Simulation summary

[r²SCAN] NaPt2Cd3 (P6/mmm): ρ = 9.66 g cm⁻³, E_coh per atom = 2.88 eV per atom, Fermi-level density of states = 0.289 per eV per atom
[r2SCAN+U] La2FeRhO6 (P2_1/c): ρ = 7.17 g cm⁻³, formation energy with respect to competing phases = -2 meV atom⁻¹
[r2SCAN+U] Bi2MnTiO6 (R3): ρ = 7.77 g cm⁻³
[r2SCAN+U] RbCuO (I4/mmm): ρ = 4.20 g cm⁻³, formation energy with respect to competing phases = -57 meV atom⁻¹
[r²SCAN] Pd2InSn (Fm-3m): ρ = 10.37 g cm⁻³, formation energy with respect to competing phases = 95 meV atom⁻¹, E_coh per atom = 3.91 eV per atom, Fermi-level density of states = 0.29 per eV per atom
[r²SCAN] ZnGaPS (R3m): ρ = 4.12 g cm⁻³, formation energy with respect to competing phases = 25 meV atom⁻¹, E_coh per atom = 3.39 eV per atom
[HSE06] ZnSi2C2 (R-3m): ρ = 3.87 g cm⁻³, formation energy with respect to competing phases = 341 meV atom⁻¹
[r²SCAN] Ni2FeS3 (C222_1): ρ = 5.13 g cm⁻³, E_coh per atom = 4.26 eV per atom
[r2SCAN+rVV10] RhTa13O34 (P-1): ρ = 8.86 g cm⁻³, formation energy with respect to competing phases = 7 meV atom⁻¹, E_coh per atom = 7.41 eV per atom
[rev-vdW-DF2] YSi2 (P6/mmm): ρ = 4.22 g cm⁻³, formation energy with respect to competing phases = 101 meV atom⁻¹, Fermi-level density of states = 0.68 per eV per atom; vs measured: density = 4.265 g/cm³ (hexagonal, X-ray)
[r²SCAN] MoReGe3As (Cm): ρ = 9.65 g cm⁻³, formation energy with respect to competing phases = 57 meV atom⁻¹, E_coh per atom = 4.67 eV per atom, Fermi-level density of states = 0.23 per eV per atom
[r²SCAN] ZnGeF6 (R-3): ρ = 4.42 g cm⁻³, formation energy with respect to competing phases = -108 meV atom⁻¹, E_coh per atom = 3.95 eV per atom